First-principles data

At the transition-state theory on rev-vdW-DF2//r2SCAN+rVV10 (no better than guessing on published processes) level, the initial uptake of HfI4 with no inhibitor on clean (111) surface of copper in comparison with amorphous HfO₂ bearing 6.7 OH per square nanometer (P_prec = 10 Pa) (remark: this method missed its lab check on sticking probabilities; first steps on ideal surfaces, not a film's selectivity; one patch of a glass that a learned potential made; this approach missed its lab check on selectivity; uptake on Cu(111) may be too high; uptake on HfO2 may be too high) shows a log10 of the Cu(111)/HfO₂ uptake rate ratio at 150 °C of 0.0, a log10 of the Cu(111)/HfO₂ uptake rate ratio at 250 °C of 0.0 and a log10 of the Cu(111)/HfO₂ uptake rate ratio at 350 °C of -0.9.